Calculated properties

When Ca2Pd (space group P-62m) is calculated with DFT (r2SCAN), the total magnetic moment per atom is 0.00 Bohr magnetons per atom. When Mg2Ta2V2O9 (space group P-3c1, #165) is calculated with hybrid DFT (HSE06), the total magnetic moment per atom is 0.00 Bohr magnetons per atom. We ran r2SCAN+rVV10 on CsCuSiS3 (space group P2_1, #4) and found that its total magnetic moment per atom is 0.00 Bohr magnetons per atom. When Mn2Co4AlSb (space group I41/amd) is calculated with DFT (r2SCAN), the total magnetic moment per atom is 1.25 Bohr magnetons per atom. When CaBe2P2 (space group P-3m1, #164) is calculated with r2SCAN+rVV10, the total magnetic moment per atom is 0.00 Bohr magnetons per atom. We ran DFT (r2SCAN) on CsLiTi2Ir11Sb2 (space group P4/mmm, #123) and found that its total magnetic moment per atom is 0.00 Bohr magnetons per atom. We ran DFT (r2SCAN) on HoSnGe (space group Cmcm, #63) (remark: 4f moments left out) and found that its total magnetic moment per atom is 0.00 Bohr magnetons per atom. When Ho2ScHfB8 (space group P6/mmm, #191) is calculated with DFT (r2SCAN) (remark: 4f moments left out), the total magnetic moment per atom is 0.00 Bohr magnetons per atom.